First-principles data

r2SCAN+D3(BJ) predicts that orthorhombic SnSrO3 in Pnma (remark: doubtful: it includes the strain energy of another functional's geometry) has an E_form of -2.6 eV atom⁻¹. GAM predicts that tetragonal InAg2MgBa in I-4m2 (remark: doubtful: it includes the strain energy of another functional's geometry) has an E_form of 0.0 eV atom⁻¹. hybrid DFT (HSE06) gives rhombohedral CuPt3 in R-3m (remark: doubtful: it includes the strain energy of another functional's geometry) an E_form of -0.1 eV atom⁻¹. DFT-PBEsol predicts that rhombohedral CuSrBaGe in R3m has an E_form of -0.4 eV atom⁻¹.